Computed values

DFT (r2SCAN) run on Cu₂O (Pn3̄m, cubic), (Zn_Cu + Zn_Cu) complex, net charge 0 e (remark: such values missed their lab check, which had only other elements) finished: Cu 2p binding-energy shift from the defect-free crystal in the initial-state approximation (average of 4 atoms 2.6 Å from the defect center) = -0.14 eV, Cu 2p binding-energy shift from the defect-free crystal in the initial-state approximation (average of 3 atoms 3.4 Å from the defect center) = -0.01 eV, Cu 2p XPS binding energy shift from the pristine host (initial-state approximation, one atom 3.5 Å away from the defect center) = -0.01 eV, Cu 2p binding-energy shift from the defect-free crystal in the initial-state approximation (average of 2 atoms 3.9 Å from the defect center) = 0.03 eV